First-principles data

When the B$_{Ga}$-V$_{As}$ associate in zincblende gallium(III) arsenide (spin magnetic moments of 0 and 1 μB in charge states +1 and 0, respectively, metastable in charge state 0) is calculated with DD-r²SCAN, the transition level ε(1+/0) measured from the VBM is 0.95 eV and the transition level ε(1+/0) measured down from the CBM is 0.40 eV.
We ran HSE06 on r²SCAN geometries on an O atom (bonded to 1 In and 3 Zn; 3.53 Å from the defect) (the higher in coupling of 2 such) at an O vacancy holding one H (charge +1; as H on metal; the missing O was bonded to 4 Zn; nearest metals Zn at 1.9 Å, Zn at 1.9 Å, Zn at 2.4 Å, Zn at 3.1 Å and Zn at 3.2 Å) in amorphous In-Zn oxide (In:Zn = 1:2) (remark: such values missed their lab check; a learned potential made the glass) and found that its ¹⁷O quadrupolar coupling constant C_Q is 2.86 MHz.
When an ordered monolayer of the phosphonic acid C12H11O3P (R-PO(OH)2 → RPO3H* + H*, R = biphenyl-4-yl, H* on a surface anion) on bare rutile TiO$_{2}$(110) (2.61 molecules/nm², 1 per cell) is calculated with optB88-vdW on rev-vdW-DF2 geometries (remark: this kind of calculation missed its lab check; sensitive to the slab's thickness; such changes were mostly too negative), the surface-dipole contribution to the work function change on coating (vacuum-level step, no band bending) is -1.22 eV.
When the 15 non-hydroxyl O atoms (those within 4 Å of the defect) at interstitial H (charge +1; as a hydroxyl; nearest metals Zn at 2.3 Å, Ga at 2.4 Å, In at 2.6 Å, Ga at 3.0 Å and In at 3.0 Å) in amorphous oxide with a metal composition of In:Ga:Zn = 3:2:1 is calculated with DFT-r2SCAN (remark: not checked against measurements; a learned potential made the glass; without the cell's charged background, about 0.2 eV higher per unit of positive charge), the mean initial-state ΔE$_{B}$(O 1s) relative to the same atoms with no defect is 0.03 eV.
When the wet-etch step in which aqueous OH⁻ breaks the Si-O bond of SiH$_{3}$-OSiH$_{3}$ (a cluster representing HSQ) (3 extra explicit H2O, [etchant] = 1 M, associative pathway) is calculated with r²SCAN-D4/SMD//B3LYP-D4 (remark: this method missed its lab check; the change with temperature is unreliable), the log10 of the reaction rate per bond in 1/s from the Eyring equation at 80 °C with 1 M etchant is 7.2.
We ran rev-vdW-DF2 on the reaction CoCp(CO)2* → Co(CO)2* + (Cp)* on Co/Si-terminated CoSi(100) precovered with 1.9 (Cp) per nm² (lateral cell area: 1.56 nm²) (remark: the barrier may be far too high, as the path may not begin at the reactant's lowest pose) and found that its breaking Co-C bond distance at the TS is 2.71 Å, its transition-state imaginary-mode wavenumber with immobile slab atoms, sign dropped is 59 1/cm, its net Bader charge of the adsorbate at the transition state is -1.05 e and its ZPE correction to the forward barrier is -0.10 eV.
When one He atom in As$_{2}$Se$_{3}$ in the amorphous state (energetically preferred site in one glass model, centered 2.98 Å from the nearest atom of the unperturbed network, closest approach He–Se at 3.08 Å) is calculated with rev-vdW-DF2 on r²SCAN+rVV10 geometries (remark: not checked against measurements; a learned potential made the glass), the E$_{sol}$ (vs. free gas, < 0 if bound) is 0.02 eV.
We ran HSE06-D3(BJ)//r²SCAN+rVV10 on the reaction Zr* + F* + CH3COOH(g) → Zr(CH3COO)* + HF(g) at a top Zr atom (originally bonded to 6 F; already out on the surface, 6.4 Å from its lattice site) on fluorinated (-111) surface of monoclinic ZrO$_{2}$ with 18.0 F atoms per nm² (after surface restructuring, in a cell of 1.33 nm²) (remark: not checked against measurements; the surface has many rebuilt forms, and lower ones may exist; the surface is metastable, as it has a lower form) and found that its ligand uptake energy (negative = exothermic) is -0.59 eV.